First-principles data

Calculations on the gas-phase reaction Si(NEtMe)4 → SiH(NEtMe)3 + MeN=CHMe with ωB97M(2)//PBE0-D3(BJ) (remark: not checked against measurements) yield a 298 K reaction enthalpy of 148.7 kJ/mol.

Calculations on one Ag atom filling a single Ru vacancy 4.3 Å beneath the Al-terminated (100) facet of RuAl with BEEF-vdW on rescaled rev-vdW-DF2 geometries (remark: the same calculation in rev-vdW-DF2 missed its lab check on pure metals) yield an Ag_Ru defect formation energy with chemical potentials from solid Ag and solid Ru of 0.72 eV.

Calculations on a tantalum substitutional on yttrium (TaY) in trigonal yttrium oxyfluoride with DD-RSH-CAM (remark: spin-orbit coupling matters here, and is left out; less sure for a partly filled d or f shell; the carriers may be the host's own; a charge may not be stable; the host's gap may be too wide) yield a transition level ε(-2/0) measured from the VBM of 7.31 eV, a transition level ε(-2/0) measured down from the CBM of 1.21 eV, a transition level ε(-3/-2) measured from the VBM of 7.71 eV and a transition level ε(-3/-2) measured down from the CBM of 0.81 eV.

With r2SCAN+rVV10, we obtain for a full inhibitor layer of methanethiol (bound by MeSH + OH* → CH3S* + H2O) on amorphous HfO2 surface bearing 6.7 OH groups per nm² (lateral cell area 1.19 nm², 3.3 molecules per square nanometre) (remark: one patch of a glass that a learned potential made) a widest pinhole diameter upon removal of the most weakly adsorbed molecule of 5.9 angstrom, a van der Waals surface coverage of 0.59, a diameter of the widest gap between adsorbed molecules of 3.4 angstrom and a mean h_top of the molecules, measured from the surface of 1.9 angstrom.

With DFT (PBEsol), we obtain for the hcp Ru(0001) / 3 atomic planes of N-terminated rock-salt TiN(111) / CsCl-type RuAl(110) junction (listed from the bottom up, matched at 12:10:6 surface cells, strained by up to 3.8%, each crystal's close-packed rows turned from the last one's by 27° then 21°) (remark: the same calculation in r2SCAN missed its lab check; an idealized interface) a W_a(TiN on bottom Ru) of 4.23 J/m² and a work of adhesion, TiN and upper RuAl of 3.74 J/m².

With r2SCAN-D4//ωB97X-D3(BJ), we obtain for the gas-phase ion-pair formation e⁻ + WF5(NHMe) → WF5⁻ + NHMe⁺ (rearranged) + e⁻ (remark: not checked against measurements) a thermochemical threshold E_th(0 K) of 7.50 eV.

Calculations on the aqueous conversion of [BiCl4(H2O)2]⁻ (octahedral, singlet) to [BiCl4(H2O)]⁻ (square pyramidal, singlet) (H₂O(l) used to balance the equation) with LC-ωPBE-D3(BJ)/SMD//B3LYP-D4 with no outer waters (remark: not checked against measurements) yield a change in standard Gibbs free energy at 25 °C of -10.1 kJ/mol.

Calculations on a layer of atomic H on the Pt(111) surface (H areal density 14.8 atoms nm⁻²) with r2SCAN+rVV10 on rescaled rev-vdW-DF2 geometries (remark: the same calculation in rev-vdW-DF2 missed its lab check on pure metals) yield a mean adsorption energy per H atom (H taken from gaseous ½ H2, negative if exothermic) of -0.49 eV.

With transition-state theory on optB88-vdW//r2SCAN+rVV10, we obtain for the reaction O-H* + HfCp2Cl2 → O-Hf(C5H5)2Cl* + HCl (HfCp2Cl2 = dichlorobis(cyclopentadienyl)hafnium) at a full inhibitor layer of bis(dimethylamino)dimethylsilane (bound by SiMe2(NMe2)2 + H* → SiC4H12N* + C2H7N; 2.1 per nm²), less one molecule per cell, on amorphous SiO2 surface bearing 4.1 OH groups per nm² (cell footprint 1.45 nm², gas pressure set to 10 Pa) (remark: not checked against measurements; one patch of a glass that a learned potential made; the reference layer relaxed to a lower form; the slab has a lower form; with estimated vibrations) an Arrhenius activation energy for reaction from the adsorbed state (250 °C) of 1.15 eV, a base-10 logarithm of the unimolecular rate constant from the adsorbed state in s⁻¹ at 250 °C of 0.6, a log10 of the backward rate constant (s⁻¹) at 250 °C of 7.1 and a log10 of the reaction probability at 250 °C of -7.4.

Calculations on the reaction CH3CH2OH* → CH3CHOH* + H* on Mo(110) precovered with 1.8 CH2CHCHCH2 per nm² (1.12 nm² cell) with harmonic transition-state theory on r2SCAN+rVV10//rev-vdW-DF2 (remark: the same calculation in rev-vdW-DF2 missed its lab check on clean surfaces' barriers) yield a log10(k_f/s⁻¹) at 200 °C of 7.2, a log10(k_f/s⁻¹) at 300 °C of 8.2, a log10(k_f/s⁻¹) at 400 °C of 8.9 and a log10(k_rev/s⁻¹) at 300 °C, per site at unit coverages of 2.2.

Calculations on the aqueous-phase hydrolysis of the Si-O linkage by H3O⁺ in the Si(OH)3-OSi(OH)3 cluster representing SiO2 (no further explicit waters, etchant at 1 mol/L, associative path) with DLPNO-CCSD(T)/CBS//B3LYP-D4 plus ωB97M-V/SMD solvation (remark: this method missed its lab check; with so few waters the separated reactants lie too high, so the etchant seems too reactive) yield a maximum Gibbs energy rise from the reactants or any minimum to a later transition state at 25 °C of 91.8 kJ/mol and a base-10 logarithm of the per-bond Eyring rate in s⁻¹ at 25 °C and an etchant concentration of 1 mol L⁻¹ of -3.3.

Calculations on a copper substitutional on silicon (CuSi) in 4H-silicon carbide (P6_3mc, no. 186) (4H polytype, charge -2, spin 1/2, on the hexagonal site of Si, about Cs symmetry, nucleus: Cu with 4 C at 2.01 to 2.05 Å, part of the defect and with the most spin) with PBEsol on HSE06 geometries yield a Voronoi atomic spin population ρ of 0.321 electrons.